Simulation summary

Formula & Space group & Theory & Remark & Longitudinal speed of sound in a polycrystal [km/s] & Transverse speed of sound in a polycrystal [km/s] & Elastic Debye temperature [K] \\
\hline
orthorhombic PtMo3NbTa3 & Pmmm & DFT (PBEsol) & - & 5.131 & 2.584 & 340.1 \\
monoclinic MnSn2Te4 & C2/m & DFT (PBEsol) & - & 2.806 & 1.294 & 141.4 \\
orthorhombic NbTi3Si2 & Cmmm & DFT (PBEsol) & - & 6.610 & 3.371 & 454.9 \\
V3Zn6Al2Ga & C2/m & DFT (PBEsol) & - & 6.066 & 3.580 & 495.6 \\
cubic AlAuYLi & F-43m & MACE-MPA-0 (machine-learned potential) & - & 4.318 & 2.144 & 268.7 \\
monoclinic Zn4Pd2La3Ca & C2 & DFT (r2SCAN) & - & 3.727 & 1.894 & 223.2 \\
ZnAgIn2Al6 & Amm2 & DFT (PBEsol) & - & 4.576 & 2.302 & 287.1 \\
monoclinic Al3Ti6CN2 & Cm & hybrid DFT (HSE06) & - & 8.852 & 5.504 & 764.7 \\
cubic Al2Sc6CN & Fm-3m & PET-OMAD-S (machine-learned potential) & - & 7.969 & 4.991 & 632.9 \\
Y2CoAl3 & Cm & DFT (PBEsol) & - & 5.423 & 2.812 & 349.5 \\
monoclinic Ge2SnTeS3 & Cm & DFT (PBEsol) & - & 3.203 & 1.603 & 186.0 \\
cubic CaMg3 & Pm-3m & PET-OMAD-S (machine-learned potential) & - & 5.384 & 3.062 & 340.3 \\
TaWCN & Pmm2 & DFT (PBEsol) & - & 6.946 & 4.199 & 631.6 \\
orthorhombic HgZnAu2Cs2Te4 & C222 & DFT (PBEsol) & - & 1.843 & 0.827 & 84.94 \\
orthorhombic Nb3CON & Imm2 & DFT (PBEsol) & - & 7.955 & 4.482 & 658.0 \\
cubic MoWHfTa & F-43m & PET-OMat-S (machine-learned potential) & - & 4.061 & 1.678 & 217.2 \\
cubic Cu3ZrS4 & P-43m & DFT (PBEsol) & - & 3.822 & 2.073 & 251.9 \\
Zr6PtIn & Pm-3 & PET-MAD-S 1.6 (machine-learned potential) & - & 4.280 & 2.193 & 263.6 \\
Mg2GeSe4 & Fd-3m & SevenNet-0+D3(BJ) (machine-learned potential) & - & 4.485 & 2.057 & 242.5 \\
TaVGe & Fmmm & DFT (PBEsol) & - & 5.247 & 2.763 & 370.6 \\
NaCdAs & F-43m & PET-MAD-S 1.6 (machine-learned potential) & - & 3.976 & 2.290 & 265.6 \\
cubic CsAsN2 & Fd-3m & PET-OMat-S (machine-learned potential) & - & 5.502 & 3.277 & 413.0 \\
orthorhombic RbCsAsBr5 & Imm2 & DFT (PBEsol) & - & 2.178 & 1.234 & 122.5 \\
TaVB4 & Immm & DFT (PBEsol) & - & 8.299 & 5.124 & 826.9 \\
cubic PtSe2 & Fd-3m & PET-OMAD-S (machine-learned potential) & - & 2.666 & 1.498 & 174.1 \\
cubic Ni4PdPt & F-43m & MACE-MPA-0 (machine-learned potential) & - & 4.987 & 2.421 & 348.0 \\
In4Al3P6Sb & Cm & DFT (PBEsol) & - & 5.290 & 2.900 & 332.8 \\
cubic IrVSi & F-43m & PET-OMat-S (machine-learned potential) & - & 5.375 & 2.775 & 368.3 \\
orthorhombic Ta2AsP & Imm2 & DFT (PBEsol) & - & 5.459 & 3.088 & 403.9 \\
Zn5CdTe6 & P31m & DFT (PBEsol) & - & 3.651 & 1.929 & 209.3 \\
cubic AgNiHf2 & Fm-3m & PET-OMat-S (machine-learned potential) & - & 3.625 & 1.345 & 173.7 \\
cubic SnRuCo2 & Fm-3m & HSE12s & doubtful: the cell is unstable against strain in DFT & 4.749 & 2.542 & 343.9 \\